{"formula": "orthorhombic Sc8Ru6CoRh", "sg": "Cmmm", "xc": "PET-OMat-S (machine-learned potential)", "bulk modulus [GPa]": 134}
{"formula": "orthorhombic LaYNiCu(010) surface", "sg": "Amm2", "case": "film thickness 11.3 Å", "xc": "LDA", "work function [eV]": 3.35}
{"formula": "monoclinic Sr2PbSnO6", "sg": "P2_1/c", "xc": "r2SCAN+rVV10", "volume [Å³/atom]": 13.9}
{"formula": "K2CdSiTe4", "sg": "I-42m", "xc": "PBEsol", "elastic Debye temperature [K]": 154.5}
{"formula": "tetragonal MgZn2Se3", "sg": "I-4m2", "xc": "r2SCAN+D3(BJ)", "energy of formation [eV/atom]": -1.03}
{"formula": "tetragonal CrOF3", "sg": "P4_1", "case": "neutral vacant fluorine site (site 2 of 3), supercell size: 40 atoms, reference: pure elements", "xc": "PBEsol", "defect formation energy [eV]": 3.07}
{"formula": "trigonal SrVZnF6", "sg": "P312", "case": "neutral copper at an interstitial site, supercell size: 27 atoms, reference: pure elements", "xc": "SOGGA", "remark": "doubtful: it includes the strain energy of another functional's geometry", "defect formation energy [eV]": 2.57}
{"formula": "monoclinic LaRh3", "sg": "C2/m", "case": "iridium on the rhodium site (site 3 of 3), 1 out of 27", "xc": "r²SCAN", "density of states within about 0.4 eV of the Fermi level [states/eV per atom]": 0.919}